According to the Boltzmann equation for a metal (r2SCAN, scaled by Ziman's formula, with PBEsol's spin-orbit correction), BSeTa (#166) has a ρ$_{ph}$(77 K) from Ziman's formula (r2SCAN, with any SOC correction) of 6.46 uOhm cm.
According to DFT-r2SCAN, CsPN2 (Cmce) has an E$_{form}$ of -0.66 eV/atom.
At the DFT-r2SCAN level, the (311) rock-salt OTi surface (remark: perhaps lowered by a distortion) shows a γ$_{surf}$ of 0.93 J/m2.
At the G₀W₀@r2SCAN (with r2SCAN's spin-orbit coupling added) level, Ti2SnO6 (P42/mnm) shows a calculated direct QP gap (G₀W₀+SOC) of 3.41 eV and a calculated difference between the direct and fundamental band gaps (G0W0+SOC) of 0.00 eV.
According to r2SCAN, from the optical spectrum, Al$_3$MgNi$_4$ (#166) has a Drude plasma frequency of 6.56 eV.
According to r2SCAN+U, CuMgO2 (Cmme, no. 67) has a modulus of elasticity in shear of 93 GPa and a modulus of elasticity of 235 GPa.
According to DFT-r2SCAN, Fe$_5$Pd (#123) (remark: the magnetic order is undecided) has a total magnetic moment per atom of 2.41 Bohr magnetons per atom.
According to r2SCAN+U, with HSE06's ε∞, NaO$_4$V$_2$ (#59) has a wavenumber of the highest vibrational mode at the Brillouin zone center with TO–LO splitting of 745 cm-1 and a greatest of the three principal refractive indices of 2.57.